Calculated properties

## ZnGaAlAs2Se (Pmn21)
HSE06 results
formation energy per atom: -0.64 eV/atom